Calculated properties

GGA-PBEsol run on cubic Ag7Li [Fm-3m] finished: near-Fermi-level density of states (DOS, window half-width ≈ 0.2 eV) = 0.293 states/eV per atom, shear modulus (VRH average) = 36.64 GPa, E_VRH = 98.18 GPa, elastic modulus C11 = 128.7 GPa, elastic modulus C12 = 88.88 GPa, elastic modulus C44 = 55.04 GPa